Computed values

Within DFT-PBE, I₁₃In₃Li₄ in P-43m, No. 215 is found to have a magnetization M of 0.00 μB per atom. Within DFT-r2SCAN, AgO₆PU in P4/nmm, No. 129 is found to have a magnetization M of 0.00 μB per atom. Within r2SCAN+U, Cu₃Fe₄O₁₂Sc in Im-3, No. 204 is found to have a magnetization M of 0.00 μB per atom. Fe₂KLiO₄ in P-62c, No. 190 was studied in DFT-r2SCAN, where its magnetization M equals 0.00 μB per atom. Within DFT-HSE06, NaBeP in P4/nmm is found to have a magnetization M of 0.00 μB per atom. Within DFT-PBE, orthorhombic Bi₂Se₃ in Pnma, No. 62 is found to have a magnetization M of 0.00 μB per atom. Within DFT-r2SCAN, FeNiTe₂ in P-3m1, No. 164 is found to have a magnetization M of 0.53 μB per atom. AsGd in Fm-3m, No. 225 was studied in DFT-r2SCAN, where its magnetization M equals 0.00 μB per atom. Within DFT-r2SCAN, AsCuTi in P4/nmm, No. 129 is found to have a magnetization M of 0.00 μB per atom. As₂InK₂Li in Ibam, No. 72 was studied in HSEsol, where its magnetization M equals 0.00 μB per atom. O₄PoPt in C2/m, No. 12 was studied in r2SCAN+rVV10, where its magnetization M equals 0.00 μB per atom. Within r2SCAN+rVV10, Au3InSe4 in Ibam is found to have a magnetization M of 0.00 μB per atom. Within r2SCAN+U, Rb2NaNiF6 in I4/mmm (remark: the magnetic order is undecided) is found to have a magnetization M of 0.10 μB per atom. Ir3Te6I2 in R-3 was studied in DFT-r2SCAN, where its magnetization M equals 0.00 μB per atom. Cs₂NaO₃Tm in C2/m, No. 12 was studied in DFT-r2SCAN (remark: 4f moments left out), where its magnetization M equals 0.00 μB per atom. Within DFT-r2SCAN, Co₈Fe₅Mn₃ in P4/mmm, No. 123 is found to have a magnetization M of 2.32 μB per atom. Within DFT-r2SCAN, Ca₅CdSn₃ in R-3m, No. 166 is found to have a magnetization M of 0.00 μB per atom. Within r2SCAN+rVV10, Zn3SiSb2Te2 in P-4m2 is found to have a magnetization M of 0.00 μB per atom. Within optB88-vdW, ZnIn2Te4 in I-4 is found to have a magnetization M of 0.00 μB per atom. Within DFT-r2SCAN, K₃NbO₆ in P-42m, No. 111 is found to have a magnetization M of 0.00 μB per atom. B₂BeSi₂ in P-4m2, No. 115 was studied in DFT-r2SCAN, where its magnetization M equals 0.00 μB per atom. Sm2MgGa2 in P4/mbm was studied in DFT-PBE (remark: 4f moments left out), where its magnetization M equals 0.00 μB per atom. Within r2SCAN+rVV10, F₄GeI₄Sn in Cmmm, No. 65 is found to have a magnetization M of 0.00 μB per atom. H₄Si in I-43m, No. 217 was studied in DFT-PBE, where its magnetization M equals 0.00 μB per atom. Within DFT-PBE, Fe₂RbS₃ in Cmcm, No. 63 is found to have a magnetization M of 0.00 μB per atom. Ce₃Sn in Pm-3m, No. 221 was studied in DFT-PBE, where its magnetization M equals 0.72 μB per atom. Within r2SCAN+rVV10, O₁₂Pu₃RaRb₄ in Cm, No. 8 is found to have a magnetization M of 0.00 μB per atom. Hf₇O₂₀Sn₃ in P2/c, No. 13 was studied in r2SCANh, where its magnetization M equals 0.00 μB per atom. B₂NiO₆Sn in R-3, No. 148 was studied in r2SCAN+U (remark: the magnetic order is undecided), where its magnetization M equals 0.20 μB per atom. Within DFT-r2SCAN, PaRhZn in P6₃/mmc, No. 194 is found to have a magnetization M of 0.00 μB per atom. Within DFT-r2SCAN, MgN₂Sn in I-42d, No. 122 is found to have a magnetization M of 0.00 μB per atom. Cs4CoS2I2 in Immm was studied in r2SCAN+rVV10, where its magnetization M equals 0.00 μB per atom.